Computed values

| crystal | space group | case | functional | remark | result | observed |
|---|---|---|---|---|---|---|
| MoZnO<sub>4</sub> | P2/c, #13 | - | WC | doubtful: it includes the strain energy of another functional's geometry | energy of formation -1.84 eV/atom | MoZnO4 (P-1): formation enthalpy = -1139.7 kJ/mol |
| LiBSe<sub>2</sub> | I-42d, #122 | - | LDA | - | onset of strong absorption (10 per μm) 3.707 eV; reflectance at 589 nm 23.21 %; refractive index at 589 nm 2.859; extinction coefficient at 589 nm 0.000; refractive index at 193 nm 2.277; extinction coefficient at 193 nm 2.305 | - |
| PtTiGeSi | P4mm | - | r2SCAN | - | density of states within about 0.2 eV of the Fermi level 0.684 states/eV per atom; mean Fermi velocity 4.181 10⁵ m/s; shear modulus (Hill average) 56.27 GPa; Young's modulus (Hill average) 150.0 GPa; elastic constant C11 168.8 GPa; elastic constant C12 131.3 GPa | - |
| BiNaS<sub>2</sub> | I4<sub>1</sub>/amd, #141 | ε_[110] = -0.5%, uniaxial | PBEsol | - | volume 22.9 Å³/atom | - |